First-principles data

tetragonal Hf₅Au [#123]
functional: HSE06 hybrid DFT
remark: without LO-TO splitting
highest zone-center phonon: 149 cm⁻¹